the gas-phase ion-pair formation e⁻ + SiCl(OMe)2 → Si(OMe)2⁺ + Cl⁻ + e⁻ was studied in r2SCAN-D4//ωB97X-D3(BJ) (remark: not checked against measurements), where its 0 K thermochemical threshold energy equals 7.74 eV.
the gas-phase electron-impact dissociative ionization e + Ir(CO)(NO) → Ir(NO)⁺ + CO + 2e was studied in CCSD(T)//ωB97X-D3(BJ) (remark: not checked against measurements; some of this molecule's thresholds have a large triples correction; includes a large, rough spin-orbit shift; spin-contaminated), where its 0 K thermochemical threshold energy equals 10.74 eV.
Within ωB97M-V//ωB97X-D3(BJ), the gas-phase dissociative ionization e⁻ + Se(SMe)2 → Se(SMe) + SMe⁺ + 2 e⁻ (remark: not checked against measurements) is found to have a 0 K thermochemical threshold energy of 11.29 eV.
Within PBE0-D3(BJ)//ωB97X-D3(BJ), Rh(N2)⁻ formation from gaseous Rh(CO)(N2) by electron-induced dipolar dissociation with loss of CO⁺ (remark: not checked against measurements) is found to have a 0 K thermochemical threshold energy of 15.29 eV.